* In-Ga-Zn oxide (amorphous, 1:1:4 metal atomic ratio), In atom (bonded to 4 O at 2.01 to 2.17 Å), sample 6, generated by quenching, no defect introduced: r2SCAN meta-GGA (remark: such values missed their lab check, which had only other elements; a learned potential made the glass) ¹¹⁵In C_Q 280 MHz, asymmetry η$_{Q}$ of the quadrupole coupling tensor 0.42
* HfO$_{2}$($\bar{1}$11) (monoclinic), bare then modified, O ⟶ 2 F at 0.8 nm⁻², recoil ejection of HfF from the surface, outward kick normal to the surface on all of HfF including shared ligands, 6 Hf-O and 2 F-Hf bonds to the surface, Hf 1.59 Å below the highest atom, A = 1.31 nm², T = 0 K: r2SCAN molecular dynamics (remark: not checked against measurements; it probably comes clear as an ion, and the cost of making it neutral is counted; may be off, as the trajectory didn't conserve energy well; the threshold for a recoil of one of its atoms alone could be quite different) threshold recoil energy at which the Hf leaves as HfFO$_{2}$ 22.0 eV
* reaction RuF5* → RuF4* + F* on Al-terminated RuAl(100) precovered with 11.2 F per nm², 1.07 nm² of surface per periodic cell: harmonic transition-state theory on r2SCAN+rVV10//rev-vdW-DF2 (remark: the same calculation in rev-vdW-DF2 missed its lab check on clean surfaces' barriers; the surface itself rearranges; the layer rearranges into a higher form than its reference, and a lower one may exist; any barrier to entering the layer is left out) log10 of the reactive sticking coefficient at 300 °C, neglecting site blocking by the layer 0.0
* (2×1)-reconstructed Ge(100) carrying one H on every dimer atom, etch step (*Ge)GeF3 + F(g) → *Ge• + GeF4(g) (F• breaking the last Ge-Ge back bond; once the site has reacted with 2 HF), surface area of 1.28 nm² per cell: HSE06-D3(BJ)//r2SCAN+rVV10 (remark: this method missed its lab check on barriers; a barrierless path may exist; its electronic state is in doubt; semilocal DFT tends to lower or remove radicals' barriers) activation energy from the initial state 0.14 eV, transition state energy with respect to the separated reactants -2.59 eV, barrier for the reverse step, starting from the adsorbed products 0.20 eV, highest overall barrier between any state and a later state, with the desorption step counted 0.38 eV
* Si-terminated ZrSi$_{2}$(021) with one Zr atom 4.3 Å below the surface replaced by H, axes c < a < b, H sits at the side of the vacancy, whose formation is included: rev-vdW-DF2 (remark: this method missed its lab check on pure metals) defect formation energy of substitutional H at Zr site, referenced to gaseous ½ H$_{2}$ and elemental solid Zr 4.59 eV, segregation energy E$_{seg}$ with respect to the same type of site at a depth of 4.6 Å (negative if this site is favoured) 0.12 eV
* W (#229), random distribution of Ar on the W sublattice, N$_{defects}$/N$_{sites}$ = 3.0/100: DFT (PBEsol) density 19.1 g cm⁻³, volume dilatation referred to a perfect lattice of as many sites (uncertain by no less than 0.5 percentage points) 0.4 %
* 4H-SiC (#186), Ni at an interstitial site, 4H polytype, charge +1, 1 unpaired electron(s): r2SCAN meta-GGA (remark: rough, as its electronic state depends on the k-points) nickel–carbon distance for the 2 closest carbon neighbors 1.94 angstrom, Ni–C bond-stretching force constant (2 nearest C neighbours) 10.2 eV/Å², separation between nickel and its 3rd closest neighbouring carbon atom 1.94 angstrom, k$_{stretch}$(Ni–C) for the 3rd nearest C 11.8 eV/Å², 4th shortest Ni–C interatomic distance 2.06 angstrom, Ni–C stretching force constant for the 4th nearest C atom 6.4 eV/Å²
* GaN (#186), Be interstitial at a perfect basal screw dislocation, Burgers vector 1/3⟨11-20⟩, line along ⟨11-20⟩, core structure: shuffle set, in the middle of a six-membered ring, one defect per 12.7 Å of line: HSE06 on r2SCAN geometries (remark: the same calculation in r2SCAN missed its lab check in Si; the core shifts or is rebuilt, so it depends on the defects' spacing) defect–dislocation binding energy for q = +2, positive for attraction 2.31 eV
* Al$_{7}$BN$_{8}$ (#8), Er incorporated on the Al sublattice, ordered-alloy cell, site 4b, N coordination number 4, mean interatomic distance to these N atoms 1.90 Å: r2SCAN with HSE06 band edges (remark: the carriers may be the host's own; a further charge may be stable) minimum stable charge q$_{min}$ 0.00 e
* bare β-Si3N4(0001), F atom (in F4Mo; bonded to Mo; F-Mo 1.83 Å; one of 2 alike) of reacted MoF6 (split into F3Mo (on N) and 3 × F (on Si)), coverage 0.67 per nm²: r2SCAN ΔSCF on r2SCAN+rVV10 geometries (remark: not checked against measurements; the surface is metastable, as it has a lower form; other products may be lower) initial-state contribution to the F 1s core-level shift relative to F bonded to Mo in gas-phase MoF$_{6}$ -0.17 eV
* GaSb, Re incorporated on the Ga sublattice, Δμ$_{i}$ = 0 for all elements, relative to the elemental phases: HSE06 hybrid DFT (remark: an unsure finite-size correction; a hybrid suits this metal reservoir poorly; not checked against measurements) formation energy (E$_{F}$ = E$_{g}$/2) 3.46 eV, energetically most favorable charge state, Fermi level halfway between VBM and CBM 0.00 e, energy of formation for net charge 0 with the electron chemical potential at the VBM 3.46 eV, energy of formation for net charge -1 with the electron chemical potential at the VBM 4.28 eV
* Hf$_{0.5}$Zr$_{0.5}$O$_{2}$/SiO$_{2}$/Si(001), O atom (bonded to 1 Si at 1.65 Å, 1 Hf at 2.14 Å and 1 Zr at 2.25 Å; 2.8 Å from the defect's centre; 0.8 Å into the amorphous SiO2 from the SiO2/Hf0.5Zr0.5O2 interface nearest the channel's lower face) at an O vacancy (charge 0; 0.1 Å into the amorphous SiO2 from the SiO2/Hf0.5Zr0.5O2 interface nearest the channel's lower face) in a stack: HSE06 ΔSCF (remark: atoms' shifts narrowly missed their lab check; one small model of the interface) O 1s XPS chemical shift from the mean line inside the amorphous SiO$_{2}$ on the top face of the channel in the defect-free stack -0.56 eV
* C on Si's site with added H near the interface of nitrided SiO2 on the polar faces of 4H-SiC, interface 1, nitrided SiO$_{2}$ against the Si face ((0001)) of 4H-SiC, 3.2 Å into the 4H-SiC: HSE06 hybrid DFT (remark: one site in one model) spin-only total magnetic moment of the supercell, charge state -1 0.00 Bohr magnetons
* amorphous ternary oxide containing gallium and zinc in a mole ratio of 2 to 1, Zn atom (bonded to 5 O at 1.87 to 2.40 Å), sample 3, generated by quenching, no defect introduced: r2SCAN meta-GGA (remark: such values missed their lab check; a learned potential made the glass) ⁶⁷Zn quadrupole coupling constant (C_Q) -27.0 MHz, asymmetry η$_{Q}$ of the quadrupole coupling tensor 0.61
* ZnO, Ga incorporated on the Zn sublattice adjacent to Cu incorporated on the Zn sublattice, charge +1, spin 1/2, about C1 symmetry, nucleus: Cu with 4 O at 1.91 to 2.20 Å, part of the defect and with the most spin: HSE06 hybrid DFT atomic spin population (Voronoi partitioning) 0.792 electrons, N$_{s}$↑ − N$_{s}$↓ in the atom's PAW sphere 0.006 electrons, PAW-sphere p spin population of the atom 0.009 electrons, d contribution to the site's PAW-sphere spin magnetisation 0.765 electrons
* the reaction 6 Al(N(CH3)2)3(g) + 1/2 [ScBr3]2(g) → Al3Sc(s) + 3 AlBr(g) + 18 CH3NCH2(g) + 9 H2(g): CCSD(T) with measured sublimation enthalpies and rev-vdW-DF2's formation energy of the solid ΔH(298 K) of reaction 29.39 eV
* In-Ga-Zn oxide (amorphous, 3:2:1 metal atomic ratio), O atom (bonded to 2 In and 2 Ga; to 1 In and 2 Ga without the defect; 3.26 Å from the defect) at an O vacancy holding one H (charge -1; as H on metal; the missing O was bonded to 1 In, 1 Ga and 1 Zn; nearest metals In at 1.9 Å, Ga at 2.0 Å, Zn at 2.4 Å, In at 2.5 Å and Ga at 3.0 Å): LAK on r2SCAN geometries (remark: such values missed their lab check; a learned potential made the glass; it may ionize in a larger cell; metals trap two of the electrons, and in HSE06 such forms are almost never as stable as charge +1; includes a lasting rearrangement of the glass) C_Q (e²qQ/h) of ¹⁷O 2.22 MHz
* amorphous ternary oxide containing indium and zinc in a mole ratio of 1 to 5, O atom (bonded to 4 Zn at 1.92 to 2.03 Å), sample 5, generated by quenching, no defect introduced: r2SCAN meta-GGA (remark: such values missed their lab check; a learned potential made the glass) C_Q (e²qQ/h) of ¹⁷O 1.11 MHz, asymmetry η$_{Q}$ of the quadrupole coupling tensor 0.70
* β-Ga$_{2}$O$_{3}$, Au incorporated on the Ga sublattice, charge state +2, on the octahedral gallium site: HSE06 (partly with r2SCAN force constants) + T-matrix (remark: not checked against measurements; the defect's scattering is probably a little low; a charged defect's resonance can depend on the cell's size) f$_{res}$,min from the phonon scattering phase shifts, sharp or broad resonance 6.2 THz
* missing nitrogen atom with 2 added hydrogen atoms near the Al$_{0.25}$Ga$_{0.75}$N(0001)/Al$_{2}$O$_{3}$ interface, 1.5 Å into the Al$_{0.25}$Ga$_{0.75}$N from its (0001) gallium-face interface with Al$_{2}$O$_{3}$ (interface 1): r2SCAN meta-GGA (remark: one site in one model; its depth differs with its charge; the same calculation in HSE06 missed its lab check) E$_{t}$ − E$_{v}$ (+3/+1), Al$_{0.25}$Ga$_{0.75}$N 1.52 eV
* extra Sn atom in porous organosilicate dielectric (SiCOH) with 2 CH3 : 3 Si, q = +1 e, Fermi level in mid-gap, arithmetic mean over the global-minimum sites of the cells: r2SCAN meta-GGA (remark: not checked against measurements; the glass is a bond-switching model) heat of solution relative to bulk Sn 2.44 eV, formation energy with μ_Sn set to the energy of an isolated Sn atom -0.69 eV
* amorphous Ga-Zn oxide (Ga:Zn = 1:1), O atom (bonded to 2 Ga and 1 Zn at 1.84 to 1.97 Å), defect-free, quenched sample 6: r2SCAN meta-GGA (remark: such values missed their lab check; a learned potential made the glass; the sign means little, as η is near 1) C_Q (e²qQ/h) of ¹⁷O 3.86 MHz, asymmetry η$_{Q}$ of the quadrupole coupling tensor 0.94
* gaseous InMe, name: methylindium: binary-encounter-Bethe (BEB) theory on G0W0 levels//ωB97X-D3(BJ) (remark: this method missed its lab check) maximum total electron-impact ionization cross section 8.44 Å²
* a shorted capacitor of polar (Pca21) Hf0.5Zr0.5O2 (111) between Ru(0001) electrodes, 6 cation planes thick, ordered alloy, hcp Ru strained to fit the film, abrupt single-domain model, polarization counted from cubic fluorite, with V in place of all the outermost cations and 1/2 O added for each outermost cation at its top interface: r2SCAN+rVV10 (remark: not checked against measurements; sensitive to spin; such voltages were far off in lab checks, mostly with the wrong sign) built-in potential at zero displacement field (top minus bottom electron barrier) 0.28 V
* rutile GeO$_{2}$ (#136), O vacancy, spin state with total moment 0 μB for defect charge +2 and 1 μB for defect charge +1: r2SCAN + one-dimensional multiphonon theory with HSE06 coupling (remark: one charge is never the lowest (negative U); from an extrapolated curve; near or past the s-wave limit, so it only shows fast capture; such values missed their lab check badly, and real capture can be far faster) electron capture cross-section σ$_{n}$ at 300 K via direct multiphonon emission, defect charge q = +2 before capture 2.8e-12 cm²
* Co interstitial in a-ZrO$_{2}$, +2 charge state, average over supercells: r2SCAN meta-GGA (remark: a learned potential made the glass) Bader charge of Co at the transition state of migration 1.25 e, saddle-point net spin moment for migration 3 Bohr magnetons, nearest-neighbour distance of Co at the migration saddle point 1.87 angstrom, strain energy of the amorphous host at the migration saddle point 3.81 eV
* amorphous ternary oxide containing gallium and zinc in a mole ratio of 1 to 5, O atom (neighbours Zn at 1.89 Å (which has 4 O), Zn at 1.89 Å (4 O), Zn at 1.94 Å (4 O); 2.55 Å from the defect) at interstitial H (charge -1; as H on metal; nearest metals Zn at 1.6 Å, Zn at 1.7 Å, Zn at 2.4 Å, Zn at 2.4 Å and Zn at 3.0 Å): r2SCAN meta-GGA (remark: such values missed their lab check; a learned potential made the glass; usually not the lowest form at this charge) C_Q (e²qQ/h) of ¹⁷O 4.56 MHz, asymmetry η$_{Q}$ of the quadrupole coupling tensor 0.70
* reaction Ir(hfac)(CO)2* → Ir(hfac)(CO)* + CO* on Ir(100), hfac: hexafluoroacetylacetonate: optB88-vdW//rev-vdW-DF2 (remark: this method puts whole depositions too far uphill; a bond is so stretched that an adsorbate may be little more than its pieces) ΔE$_{rxn}$ (species adsorbed separately) -0.78 eV
* amorphous In-Ga oxide (In:Ga = 1:2), O atom (bonded to 3 Ga; 3.52 Å from the defect) at an O vacancy holding two H (charge +2; as one H on metal and a hydroxyl; the missing O was bonded to 3 Ga; nearest metals Ga at 2.0 Å, Ga at 2.1 Å, Ga at 2.3 Å, Ga at 2.8 Å and Ga at 3.1 Å): r2SCAN meta-GGA (remark: such values missed their lab check; a learned potential made the glass) C_Q (e²qQ/h) of ¹⁷O 6.38 MHz, asymmetry η$_{Q}$ of the quadrupole coupling tensor 0.33
* amorphous ternary oxide containing indium and gallium in a mole ratio of 2 to 1, In atom (bonded to 6 O; 3.23 Å from the defect) at interstitial H (charge -1; as a hydroxyl; nearest metals Ga at 2.6 Å, In at 2.7 Å, In at 2.7 Å, In at 2.8 Å and Ga at 3.0 Å): HSE06 on r2SCAN geometries (remark: such values missed their lab check, which had only other elements; a learned potential made the glass; it may ionize in a larger cell; metals trap two of the electrons, and in HSE06 such forms are almost never as stable as charge +1) ¹¹⁵In C_Q 211 MHz
* hydroxylated (0001) surface of hexagonal La$_{2}$O$_{3}$ with 10.0 OH groups per square nanometer, band of the O-H stretch of weakly hydrogen-bonded OH bonded to three La (the higher in wavenumber of 2 such; 2 modes per cell) at the reacting site before the step O-H* + MoO2Cl2 → O-MoO2Cl* + HCl, in-plane cell area of 1.2 nm²: rev-vdW-DF2 (remark: such values missed their lab check in r2SCAN+rVV10; one of several forms of this termination) harmonic vibrational frequency (intensity-weighted average) 3654 cm^-1
* (100) surface of β-ZrF$_{4}$ with one ZrF$_{4}$ unit added, reaction Zr* + CO(g) → Zr(CO)* at the added Zr atom (originally bonded to 6 F), surface area of 1.54 nm² per cell: r2SCAN+rVV10 (remark: not checked against measurements) ligand uptake energy (negative = exothermic) -0.52 eV